Simulation summary

## ZnSnP2O7 (P-1, no. 2)
HSE06 results
net magnetic moment: 0.00 μB per atom

## Rh5B2 (C2/c, no. 15)
r²SCAN results
net magnetic moment: 0.00 μB per atom

## ZrTa3C4 (C2/m, no. 12)
r²SCAN results
net magnetic moment: 0.00 μB per atom

## K3Tl3Bi2 (Cmcm, no. 63)
r2SCAN+rVV10 results
net magnetic moment: 0.00 μB per atom

## Ba2Pd8As (Amm2, no. 38)
r²SCAN results
net magnetic moment: 0.00 μB per atom

## Li3AlH6 (R-3)
HSE06 results
net magnetic moment: 0.00 μB per atom

## Hf7NbO16 (P1, no. 1)
r2SCAN0 results
remark: the magnetic order is undecided
net magnetic moment: 0.04 μB per atom

## Nb7Al9 (P4/mmm, no. 123)
r²SCAN results
net magnetic moment: 0.00 μB per atom

## Hf3Co (Cmcm, no. 63)
PBEsol results
net magnetic moment: 0.00 μB per atom

## KNaGa2O4 (I-4, no. 82)
r²SCAN results
net magnetic moment: 0.00 μB per atom

## CePa2O7 (R-3m, no. 166)
HSE06 results
net magnetic moment: 0.00 μB per atom

## MgZn7Ni8O16 (R-3m, no. 166)
r2SCAN+U results
net magnetic moment: 0.00 μB per atom

## YIrZn2 (Cmcm, no. 63)
r²SCAN results
net magnetic moment: 0.00 μB per atom

## Ca13Au7 (R-3, no. 148)
r²SCAN results
net magnetic moment: 0.00 μB per atom

## MgZnTe2 (Pmn21)
r2SCAN+rVV10 results
net magnetic moment: 0.00 μB per atom

## stannite Cu2CdSiTe4 (I-42m, no. 121)
r2SCAN+rVV10 results
net magnetic moment: 0.00 μB per atom

## LiZr3Te6 (P-3m1, no. 164)
r²SCAN results
net magnetic moment: 0.00 μB per atom

## SrYNi (Cmcm, no. 63)
r²SCAN results
net magnetic moment: 0.00 μB per atom

## Ba2Sr6Ag (Fm-3m, no. 225)
r2SCAN+rVV10 results
net magnetic moment: 0.04 μB per atom

## CaSc4O6 (Cmcm, no. 63)
r²SCAN results
net magnetic moment: 0.00 μB per atom

## Ag4Cd8Pb (I4/mmm, no. 139)
r²SCAN results
net magnetic moment: 0.00 μB per atom

## Zn2Si2SbAs3 (C2, no. 5)
r2SCAN+rVV10 results
net magnetic moment: 0.00 μB per atom

## Li3Mo15Se19 (P21/m, no. 11)
r²SCAN results
net magnetic moment: 0.00 μB per atom

## ScNi12B6 (Cmc21)
PBEsol results
net magnetic moment: 0.00 μB per atom